crystal & system & method & remark & E_seg relative to a substitutional site in bulk Al3Sc (negative if bound) [eV] \\
\hline
W_Sc at the Σ5 (310)[001] STGB in L1₂ Al3Sc & substituting on the most open Sc site, one solute atom per 1.06 nm² & DFT-r2SCAN & not checked against measurements & 0.48 \\